Computed values

crystal	space group	case	functional	result
orthorhombic Mn5Co2Al(001) slab	Pmn2_1	-	r2SCAN meta-GGA	surface formation energy 2.0 J/m²
BaCu4O5	I4/mmm	-	r2SCAN meta-GGA	magnetic moment 0.0 Bohr magnetons per atom
MgGa2C2	P-6	-	r2SCAN meta-GGA	crystal density 4.06 g/cm^3; energy above the lowest-energy combination of other phases 37 meV atom⁻¹; atomization energy per atom 4.58 eV per atom; N(EF) 0.15 per eV per atom
monoclinic Zn4BeO5	P2_1	-	r2SCAN meta-GGA	crystal density 5.49 g/cm^3; energy above the lowest-energy combination of other phases 22 meV atom⁻¹; atomization energy per atom 4.27 eV per atom
monoclinic Al3VO7(10-1) slab	C2	-	r2SCAN meta-GGA	valence band maximum below the vacuum level 7.4 eV
trigonal LaZnO2	P-3m1	-	r2SCAN meta-GGA	crystal density 5.02 g/cm^3; energy above the lowest-energy combination of other phases 150 meV atom⁻¹; atomization energy per atom 5.33 eV per atom
orthorhombic OsNbO4	Pnc2	-	r2SCAN meta-GGA	maximum magnetic moment on an individual atom 0.34 Bohr magnetons; saturation magnetization 0.00 T; magnetic energy difference ΔE = E_other − EFM (lowest-energy other order) -33.1 meV per magnetic atom
rhombohedral LiBa4MnWTeO12	R3m	-	r2SCAN+U	computed minimum vertical gap between the valence and conduction bands 1.12 eV
hexagonal BaSn2Sb2	P6_3/mmc	-	r2SCAN+rVV10	cell volume per atom 34 Å³ per atom
Sc2Ag	I4/mmm	-	r2SCAN meta-GGA	ΔHf -0.2 eV per atom
hexagonal LaGaAl(10-12) slab	P6_3/mmc	-	r2SCAN meta-GGA	work function 3.7 eV
orthorhombic Li5CaF7	Cmcm	-	r2SCAN meta-GGA	magnetic moment 0.0 Bohr magnetons per atom
orthorhombic Cu3PdO4	Pmmm	-	r2SCAN+U	maximum magnetic moment on an individual atom 0.66 Bohr magnetons; saturation magnetization 0.00 T; magnetic energy difference ΔE = E_other − EFM (lowest-energy other order) -41.6 meV per magnetic atom
rhombohedral W2Re10C7	R-3m	-	r2SCAN meta-GGA	cell volume per atom 11 Å³ per atom
orthorhombic Sr(VO)2(PO4)2	Fdd2	-	r2SCAN+U	crystal density 3.96 g/cm^3; energy above the lowest-energy combination of other phases -4 meV atom⁻¹
rhombohedral LiCaCu3Ru3O12	R-3	-	r2SCAN+U	crystal density 5.96 g/cm^3; energy above the lowest-energy combination of other phases 27 meV atom⁻¹
Sc3ZrO	Cm	(201) surface	r2SCAN meta-GGA	surface formation energy 1.5 J/m²
monoclinic Nb28V2Si5	C2/m	spin-unpolarized	r2SCAN meta-GGA	crystal density 7.86 g/cm^3; atomization energy per atom 6.28 eV per atom; N(EF) 0.988 per eV per atom
monoclinic Ru2WO7	P2_1	-	r2SCAN+rVV10	ΔHf -1.6 eV per atom
BaNi2TiO6	Ama2	-	r2SCAN+U	ΔHf -2.1 eV per atom
trigonal CdGaAsPo	P3m1	-	r2SCAN meta-GGA	G 18.5 GPa; E-modulus 48.8 GPa
monoclinic ZnGa2O2	P2_1/m	-	r2SCAN+rVV10	magnetic moment 0.0 Bohr magnetons per atom
CsCr3Se4	P6/mmm	-	r2SCAN meta-GGA	cell volume per atom 30 Å³ per atom
monoclinic MgVO2	P2_1/c	-	r2SCAN meta-GGA	bulk modulus B0 166 GPa